Q: What does TASK give for an O vacancy near the interface of SiO2 on Si3N4 (model 2) (a-SiO2 side, 4.2 Å from interface 1, site with 2 Si nearest neighbors) (remark: one site in one model; a metastable level in HSE06; the same calculation in HSE06 missed its lab check)?
A: The E_t − E_v (+2/+1), a-Si3N4 is 0.59 eV.

Task: estimate the HISS result for V_N near the a-Al2O3/a-Si3N4 interface (a-Si3N4 side, 4.1 Å from interface 2, site with 2 Si nearest neighbors) (remark: one site in one model; a metastable level in HSE06; the glass itself may hold the carrier; its rebonding leaves an atom further out short of a bond; the same calculation in HSE06 missed its lab check).
Answer: E_t − E_v (+2/+1), a-Si3N4 0.43 eV